{"formula": "ceria (CeO2)", "sg": "Fm-3m", "case": "As on Ce's site", "xc": "DD-RSH-CAM", "remark": "r2SCAN misplaces the host's 4f levels; this method missed its lab check", "(+/0) CTL above the VBM [eV]": 3.41, "donor ionization energy (+/0) [eV]": 1.73}
{"formula": "low-density a-InGaZnO4 model with ρ = 4.75 g·cm⁻³", "case": "O vacancy (charge +1; the missing O was bonded to 3 In; nearest metals In at 2.2 Å, In at 2.3 Å, In at 3.0 Å, Zn at 3.2 Å and In at 3.7 Å)", "xc": "HSE06", "remark": "not checked against measurements; a learned potential made the glass", "energy measured from the midpoint of the two neighbouring charge states' energies (never thermodynamically stable if positive) [eV]": 0.17}
{"formula": "lone Ru adatom at a B step of Ru(0001) whose edge carries Co in every third site, the step having a triangular microfacet", "xc": "transition-state theory on r2SCAN+rVV10 with PBEsol's prefactor", "remark": "this method missed its lab check on barriers; the program warned about an electronic state; functionals disagree on its spin; the added element's arrangement is assumed", "hop frequency per pathway along the bottom of the step at 25 °C [s⁻¹]": 59, "hop frequency per pathway along the bottom of the step at 100 °C [s⁻¹]": 7100, "hop frequency per pathway along the bottom of the step at 250 °C [s⁻¹]": 1.7e+06, "hop frequency per pathway along the bottom of the step at 400 °C [s⁻¹]": 3.4e+07}
{"formula": "individual Sn atom on a free-standing 1H-WSe2 membrane with a defect cut from its upper face by removing one W and three Se atoms bonded to it", "xc": "r2SCAN+rVV10", "remark": "this method missed its lab check", "E_bind at the most favourable binding site, free-atom reference, positive when bound [eV]": 3.13, "saddle-point energy for passing through, measured from the free-atom limit [eV]": -2.54, "most favorable site energy measured from bulk tin [eV]": 0.26, "transition-state energy for passing through the sheet, relative to bulk Sn [eV]": 0.86, "energy change from an adatom on the pristine sheet to the most stable site [eV]": -2.15, "energy difference between the penetration transition state and an adatom on the pristine sheet, positive if the transition state is higher [eV]": -1.55}